{"compound": "film of orthorhombic NiSi (111) on monoclinic Mg3P2O8 (011)", "method": "r2SCAN+rVV10", "shortest distance across [Å]": 1.76, "interface dipole [eV]": -0.219}
{"compound": "TiSi2/InAs (110)", "method": "r2SCAN with HSE06 band edges", "remark": "this method failed a lab check: a barrier's change between two contacts on one III–V crystal; this method failed a lab check: a barrier's change between two nitrides or other such compounds on Si or Ge", "electron barrier [eV]": -0.401, "hole barrier [eV]": 0.650}
{"compound": "amorphous SiO2 covered by MgPt", "method": "r2SCAN", "remark": "a learned potential made the glass", "effective work function [eV]": 3.42, "work function of the parted electrode [eV]": 3.46, "unrelaxed work of separation [J/m²]": 1.11}
{"compound": "cubic InAs (100)/cubic SrS (100) stack", "method": "r2SCAN+rVV10 with HSE06 band edges", "valence offset (film less substrate) [eV]": 1.81, "conduction offset (film less substrate) [eV]": -1.31}